{"formula": "Ta2Si", "sg": "I4/mcm", "case": "free-standing 0.78 nm thick (101) film, 12 atomic layers, both faces Ta-terminated and cut 0.34 Å above the next Si layer", "xc": "DFT (r2SCAN)", "remark": "not checked against measurements", "excess energy over the bulk crystal (0 K) [eV/atom]": 0.700, "excess energy per nominal surface area (0 K) [J/m²]": 2.73}
{"formula": "ruthenium silicide RuSi", "sg": "Pm3̄m", "case": "free-standing wire, 0.87 nm across and running along [111],, 24 atoms per repeat, as Ru12Si12", "xc": "DFT (r2SCAN)", "remark": "not checked against measurements", "excess energy over the bulk crystal (0 K) [eV/atom]": 0.785, "excess energy per nominal surface area (0 K) [J/m²]": 2.20}
{"formula": "platinum silicide Pt₂Si", "sg": "I4/mmm", "case": "free-standing wire, 0.45 nm across and running along [100],, 4 atoms per repeat, as Pt2Si2", "xc": "DFT (r2SCAN)", "remark": "not checked against measurements", "excess energy over the bulk crystal (0 K, surplus atoms referred to diamond Si) [eV/atom]": 1.273, "excess energy per nominal surface area (0 K, surplus atoms referred to diamond Si) [J/m²]": 1.47}
{"formula": "hafnium silicide HfSi₂", "sg": "Cmcm", "case": "free-standing wire, 1.3 nm across and running along [001],, 30 atoms per repeat, as Hf10Si20", "xc": "PBEsol on rescaled r2SCAN geometries", "remark": "not checked against measurements", "excess energy over the bulk crystal (0 K) [eV/atom]": 0.624, "excess energy per nominal surface area (0 K) [J/m²]": 2.04}
{"formula": "zirconium silicide ZrSi₂", "sg": "Cmcm", "case": "free-standing (010) nanofilm (thickness 3.22 nm), 21 atomic layers, both faces Si-terminated and cut 2.14 Å above the next Zr layer", "xc": "DFT (r2SCAN)", "remark": "not checked against measurements", "excess energy over the bulk crystal (0 K, surplus atoms referred to diamond Si) [eV/atom]": 0.137, "excess energy per nominal surface area (0 K, surplus atoms referred to diamond Si) [J/m²]": 2.11}
{"formula": "iridium silicide IrSi", "sg": "Pnma", "case": "free-standing (101) nanofilm (thickness 0.83 nm), 12 atomic layers, both faces Ir-terminated and cut 0.21 Å above the next Si layer", "xc": "RPBE on rescaled r2SCAN geometries", "remark": "not checked against measurements", "excess energy over the bulk crystal (0 K) [eV/atom]": 0.430, "excess energy per nominal surface area (0 K) [J/m²]": 1.98}
{"formula": "Co", "sg": "Fm3̄m", "case": "free-standing (111) nanofilm (thickness 3 nm), 15 atomic layers", "xc": "r2SCAN on rescaled PBEsol geometries", "remark": "not checked against measurements", "excess energy over the bulk crystal (0 K) [eV/atom]": 0.106, "excess energy per nominal surface area (0 K) [J/m²]": 2.38}
{"formula": "Nb-Al compound Nb₃Al", "sg": "Pm3̄n", "case": "free-standing (100) nanofilm (thickness 0.46 nm), 3 atomic layers, both faces Al/Nb-terminated", "xc": "RPBE on rescaled r2SCAN geometries", "remark": "not checked against measurements", "excess energy over the bulk crystal (0 K, surplus atoms referred to Al metal) [eV/atom]": 0.892, "excess energy per nominal surface area (0 K, surplus atoms referred to Al metal) [J/m²]": 1.82}
{"formula": "Al-Ti compound Al₃Ti", "sg": "I4/mmm", "case": "free-standing (101) nanofilm (thickness 1.83 nm), D022 structure, 21 atomic layers, both faces Al-terminated and cut 0.87 Å above the next Al layer", "xc": "DFT (r2SCAN)", "remark": "not checked against measurements", "excess energy over the bulk crystal (0 K, surplus atoms referred to Al metal) [eV/atom]": 0.175, "excess energy per nominal surface area (0 K, surplus atoms referred to Al metal) [J/m²]": 1.65}
{"formula": "OsSi", "sg": "Pm-3m", "case": "free-standing 1.15 nm diameter [100] nanowire, 24 atoms per repeat, as Os12Si12", "xc": "DFT (r2SCAN)", "remark": "not checked against measurements; magnetic here, unlike the bulk, perhaps spuriously", "excess energy over the bulk crystal (0 K) [eV/atom]": 0.678, "excess energy per nominal surface area (0 K) [J/m²]": 2.46}
{"formula": "Pd-Al compound Pd₂Al₃", "sg": "P3̄m1", "case": "free-standing (112̄0) nanofilm (thickness 0.21 nm), 1 atomic layer", "xc": "PBEsol on rescaled r2SCAN geometries", "remark": "not checked against measurements", "excess energy over the bulk crystal (0 K) [eV/atom]": 1.355, "excess energy per nominal surface area (0 K) [J/m²]": 1.45}
{"formula": "Re", "sg": "P6₃/mmc", "case": "free-standing wire, 0.48 nm across and running along [101̄0],, 6 atoms per repeat", "xc": "PBEsol on rescaled r2SCAN geometries", "remark": "not checked against measurements", "excess energy over the bulk crystal (0 K) [eV/atom]": 2.819, "excess energy per nominal surface area (0 K) [J/m²]": 3.75}
{"formula": "tantalum silicide TaSi₂", "sg": "P6₂22", "case": "free-standing wire, 0.97 nm across and running along [101̄0],, 42 atoms per repeat, as Ta14Si28", "xc": "RPBE on rescaled r2SCAN geometries", "remark": "not checked against measurements; partly reconstructed from the ideal cut", "excess energy over the bulk crystal (0 K) [eV/atom]": 0.713, "excess energy per nominal surface area (0 K) [J/m²]": 1.87}